DFT results

r2SCAN meta-GGA gives a freestanding (110) thin film (t = 1.69 nm) of Al2Sc (No. 227) (13 atomic layers thick, Al-terminated top and bottom, current in the [001] direction at 300 K) (remark: not checked against measurements) a ballistic conductance per width of 7.03 G₀/nm, a ballistic conductance per cross-sectional area of 0.322 ×10¹⁵ S/m², a ratio to the bulk's ballistic conductance per area of 0.603 and a ratio to the bulk's conductivity (at the same constant relaxation time) of 0.396.
r2SCAN meta-GGA gives a germanium dopant on a silicon site neighboring an interstitial lithium atom (Ge_Si–Li_i) in α-quartz SiO2 (defect charge of -1) a Bader charge of Si (one atom 3.5 Å from the defect's centre) of 3.22 e, a Bader charge of O (one atom 3.6 Å from the defect's centre) of -1.64 e, a Bader charge of O (mean over 2 atoms 3.7 Å from the defect's centre) of -1.63 e, a Bader charge of O (one atom 4.1 Å from the defect's centre) of -1.64 e, a Bader charge of Si (one atom 4.3 Å from the defect's centre) of 3.25 e and a Bader charge of O (one atom 4.3 Å from the defect's centre) of -1.65 e.
optB88-vdW//rev-vdW-DF2 gives HCHO adsorbed on Rh(111) precovered with 9.9 CO per nm² (1.01 nm² cell) (remark: the same calculation in rev-vdW-DF2 missed its lab check on clean surfaces) an adsorption energy (negative if bound) of -0.86 eV and a change in adsorption energy from the clean surface (positive if weaker) of 0.25 eV.
r2SCAN meta-GGA predicts that Sn impurity in TaC (No. 225) (element-rich limits at μ_i = μ_i(pure element) or where a vacancy formation energy reaches zero, other compounds neglected) (remark: not checked against measurements) has an equilibrium activation energy of diffusion as an interstitial, from its most stable site (Ta-rich) of 12.21 eV and an equilibrium activation energy of diffusion as an interstitial, from its most stable site (C-rich) of 12.84 eV.
HSE06 on r2SCAN geometries gives InSb (F-43m) at a substitutional N doping level of 9.0×10²⁰ cm⁻³ (Sb-site dopant fraction x = 6.25%) (periodically arranged neutral impurities, cell dimensions from r2SCAN+rVV10 for the undoped crystal, no spin-orbit interaction) (remark: not checked against measurements; the doped cell's gap is inverted; the doped cell is a semimetal) a shift of the valence band edge on doping (aligned at the host's cores) of -0.073 eV, a spectral weight kept by the valence band edge of 86 %, a share of the valence band edge on N of 1.9 %, a shift of the conduction band edge on doping (aligned at the host's cores) of -0.800 eV, a spectral weight kept by the conduction band edge of 70 % and a share of the conduction band edge on N of 4.4 %.
harmonic transition-state theory on rev-vdW-DF2 gives H2O* + I* → HI* + OH* on Mo(321) predosed to 6.3 I per nm² (in-plane cell area 1.11 nm²) (remark: this method missed its lab check on clean surfaces' barriers; an adsorbed state may be short-lived) a log10 of the backward rate constant in s⁻¹ (300 °C, per site at unit coverages) of 5.6.
PBE0-D3(BJ)/SMD//B3LYP-D4 predicts that the aqueous cleavage of the Si-N bond of Si(CH3)2(NH2)-NHSiH3 (a cluster model of SiCN) by HF with H3PO4 (3 further explicit waters, etchant at 1 mol/L, its parts already together, associative path) (remark: this method missed its lab check; ωB97M-V's Si-N barriers are far below those from measured etch rates) has a Gibbs energy barrier at 25 °C (largest rise from the reactants or any minimum reached first) of 38.1 kJ/mol and a log10 of the Eyring rate per bond in s⁻¹ (25 °C, 1 mol/L of preassociated etchant) of 6.1.
HSE06+rVV10 on r2SCAN+rVV10 geometries predicts that a single Ca atom adsorbed on a free-standing 1H-MoS2 monolayer containing one substitutional Re at one Mo site (initial adsorption site, periodic layer of 81 atoms per supercell) has a highest filled level relative to the vacuum (on the atom's side) of -3.73 eV and a lowest empty level relative to the vacuum (on the atom's side) of -3.20 eV.
r2SCAN-D4/SMD//B3LYP-D4 with no outer waters predicts that the aqueous conversion of [Au(SO4)2(H2O)2]⁻ (square planar, singlet, ligand bound by 2 sulfuryl O) to [Au(HSO4)(SO4)(OH)(H2O)]⁻ (square planar, singlet, ligand bound by 2 sulfuryl O, protonated at sulfuryl O) (balanced by liquid water; ligand, in any protonation state: sulfate) (remark: not checked against measurements) has a standard Gibbs energy change at 25 °C of 3.9 kJ/mol.
r2SCAN meta-GGA gives a sheet of NbOI2-type NbOClBr, Cl side up and Br side down (structural relaxation initialized in a polar state) (remark: the same calculation in r2SCAN+rVV10 missed its lab check) a polar displacement of the metals along the metal-oxygen chain axis of 0.131 Å.
optB86b-vdW on r2SCAN geometries gives interstitial iridium (Ir_i) diffusion in Ti2AlN (No. 194) (remark: not checked against measurements) a migration barrier (within the (001) plane) of 0.31 eV, a upper bound on the migration barrier (in all three dimensions) of 8.95 eV and a solution energy at the highest saddle (against bulk Ir) of 1.11 eV.
r2SCAN+rVV10//rev-vdW-DF2 gives NH2(ads) on Ru(0001) (1.9 CH3C5H4/nm² preadsorbed) (in-plane cell area 1.59 nm²) (remark: the same calculation in rev-vdW-DF2 missed its lab check on clean surfaces; the clean surface's cell may differ in width) a change in adsorption energy from the clean surface (positive if weaker) of 0.20 eV.
DD-r2SCAN gives a hafnium dopant on an aluminum site neighboring a zinc dopant on an aluminum site (Hf_Al–Zn_Al) in alpha-Al2O3 (energetically preferred configuration in each charge state) (remark: not checked against measurements) a transition level above valence band (+1/0) of 1.24 eV, a pressure coefficient of the transition level's height above the valence band (+1/0) of -2 meV/GPa and a pressure coefficient of the transition level's depth below the conduction band (+1/0) of 52 meV/GPa.
r2SCAN meta-GGA gives wurtzite AlN with Be on 25% of the cation sites and Si on 25% of the cation sites (stress-free, one quasi-random Al24Be12Si12N48 cell, uniform polarization reversal through the layered hexagonal structure) (remark: the same calculation in r2SCAN+rVV10 missed its lab check; real films switch at far lower fields) an intrinsic coercive field from the path's steepest slope (forward) of 41.7 MV/cm and an intrinsic coercive field from the path's steepest slope (backward) of 41.4 MV/cm.
r2SCAN+rVV10 predicts that the band of the scissor of NH2 bonded to Si (2 modes per cell) at the reacting site after the step N-H* + SiPh(OMe)3 → N-SiPh(OMe)2* + MeOH on NH2/NH-terminated β-Si3N4(0001) (6.0 NH2 nm⁻², 6.0 NH nm⁻²) (in-plane cell area of 1.5 nm²) (remark: such values missed their lab check in r2SCAN+rVV10; the product may have lower forms) has a harmonic wavenumber (intensity-weighted mean) of 1526 cm-1 and a harmonic wavenumber with D in place of H of 1145 cm-1.
rev-vdW-DF2 gives interstitial sulfur just below the silicon-terminated (110) surface of Mo3Si (most stable subsurface site at depths of 2.15 to 4.3 Å, 1.5 S per nm²) (remark: metastable, as a structure with a displaced host atom lies over 1 eV lower) a largest displacement of a host atom of 1.12 Å and a strain energy of the host lattice of 4.04 eV.